[PBEsol+DMFT] CoNi3Cu3 [Imm2]: calculated energy gap = 0.0 eV
[r2SCAN+D3(BJ)-ATM] CaMg8Y3 intermetallic [No. 156], La_Y defect (next to 3 Ca, 12 Mg and 1 Y), sublattice concentration 1/9: energy of substitution = -0.1 eV
[r2SCAN+rVV10] Zn3Ta2O8 (zinc tantalum oxide) [No. 15], Sn_Ta defect, sublattice concentration 1/4: total spin moment ms of the cell = 1 Bohr magnetons, largest local magnetic moment (spin contribution) = 0.313 Bohr magnetons
[r2SCAN] (001)-oriented rock salt scandium arsenide surface, 8.1 Å thin film: surface energy γ = 0.7 J/m^2
[r2SCAN] Ca3Cu2O5 [Immm], (010) surface, 7.6 Å film: surface energy γ = 1.3 J/m^2
[r2SCAN] Ti3Ir2Zn3 intermetallic [No. 189], neutral Zn_Ti defect, 24-atom host supercell: mean outward displacement of first-shell atoms from the defect site = 0.014 Å, maximum host-atom displacement = 0.069 Å
[r2SCAN] CoNi2 intermetallic, (001)-oriented film, ~10 Å thick, outermost Ni replaced by Ru: net magnetic moment μ = 1.3 μB per atom
[HSE06] YSc3Cu4 intermetallic [No. 123], Ta_Sc defect (site 3 of 3), sublattice concentration 1/12: energy of substitution = 1.4 eV
[r2SCANh] InGaAlTe3 [Cm]: calculated energy gap = 1.9 eV
[rev-vdW-DF2] ordered GaTe0.375Se0.625 [No. 156], P_Se defect (site 5 of 5), 20% P-doped: calculated electronic gap between occupied and empty levels = 0.000 eV
[r2SCAN+D3(BJ)] Sn5BiSb4 (tin bismuth antimonide) [No. 139]: mean atomic volume = 29 A^3/atom
[HSE06] NbRh intermetallic [No. 51], In_Rh defect (site 1 of 2), sublattice concentration 1/12: energy of substitution = 1.4 eV
[MS0] BaAuSn intermetallic [No. 44]: electronic density of states near the Fermi level (within about 0.2 eV) = 0.334 states/eV per atom
[r2SCAN] HfTiIr4Zn2 intermetallic [No. 123], Mn_Ti defect, sublattice concentration 1/4: spin polarization ratio near the Fermi energy = 39.20 %, total spin moment ms of the cell = 3.679 Bohr magnetons, largest local magnetic moment (spin contribution) = 3.729 Bohr magnetons
[r2SCAN] Ca5TaN4F2 [No. 38], neutral V_Ca defect (4-fold site), 36-atom host supercell (remark: doubtful: a missing or small moment may come from starting with too little spin, or none): electronic density of states near the Fermi level (within about 0.4 eV) = 0.081 states/eV per atom
[PBEsol+DMFT] WRu2Zn intermetallic [No. 225], neutral Zn_W defect, 32-atom host supercell: maximum long-time d-shell magnetic moment in the paramagnetic phase = 0.031 Bohr magnetons, largest unscreened (instantaneous) d-shell local moment = 1.466 Bohr magnetons
[HISS] (010)-oriented InAl3As3Sb surface [No. 8], 8.3 Å thin film: conduction band minimum below the vacuum level = 3.9 eV
[LDA] YSc2S3 (yttrium scandium sulfide) [No. 164], (10-10)-oriented surface, 12.9 Å thin film: electronic density of states near the Fermi level (within about 0.2 eV) = 0.565 states/eV per atom
[PBEsol] W2Mo2S7Te [No. 6], Bi_Mo defect (next to 5 S and 1 Te), sublattice concentration 1/4: calculated electronic gap between occupied and empty levels = 0.000 eV
[LDA] VZnHgGa [Pmmm] (remark: doubtful: it includes the strain energy of another functional's geometry): alloy formation enthalpy from the P4/mmm parent compounds VZn2Ga and VHg2Ga = 18.33 meV per atom
[PET-OMat-S (machine-learned potential)] TiMoC (titanium molybdenum carbide) [No. 160] (remark: doubtful: the cell is unstable against strain in DFT): C44 = 20.78 GPa, Poisson's ratio (Voigt–Reuss–Hill average) = 0.388, polycrystalline longitudinal elastic wave velocity vl = 6.314 km s⁻¹, speed of sound (shear waves, polycrystal) = 2.699 km s⁻¹, θD from elastic constants = 388.7 K
[HSE06] MgZn2O3 (magnesium zinc oxide) [No. 164], (10-10)-oriented surface, 10.4 Å thin film: average nearest-neighbor distance = 1.966 Å, slab thickness between the outermost nuclei = 9.323 Å, shortest interatomic contact = 1.868 Å
[vdW-DF2] Ba2OsH6 [Fm-3m]: mean atomic volume = 16 A^3/atom
[BEEF-vdW] CuRhCo12Pd2 intermetallic [No. 44] (remark: doubtful: it includes the strain energy of another functional's geometry): formation enthalpy = 0.1 eV atom⁻¹
[MS0] MgZnAl4O8 (magnesium zinc aluminum oxide) [No. 160], neutral V_Al defect (4-fold site), 56-atom host supercell: total spin moment ms of the cell = 3 Bohr magnetons, largest local magnetic moment (spin contribution) = 0.286 Bohr magnetons
[PET-MAD-S 1.6 (machine-learned potential)] SrPd2Sb [Pnma]: compression modulus = 82 GPa
[HSE06] (010)-oriented SrBiO2Cl surface [No. 11], 6.3 Å thin film: surface energy γ = 0.5 J/m^2
[PBEsol] MgY8S4 (magnesium yttrium sulfide) [No. 87]: compression modulus = 61 GPa
[HSE06] YInSe3 (yttrium indium selenide) [No. 148]: calculated widest band gap in the vicinity of the Fermi level = 2.083 eV, calculated electronic gap between occupied and empty levels = 2.083 eV
[r2SCAN+D3(BJ)] Sc2BiSbTe6 [No. 8]: mean atomic volume = 32 A^3/atom
[LDA] Ag2CdSnSSe3 [No. 8], Cr_Sn defect, sublattice concentration 1/4: total spin moment ms of the cell = 0.000 Bohr magnetons, largest local magnetic moment (spin contribution) = 0.000 Bohr magnetons
[PET-OMAD-S (machine-learned potential)] AuCuZn2 [Pmmn], (100) surface, 4.4 Å film: surface energy γ = 1.0 J/m^2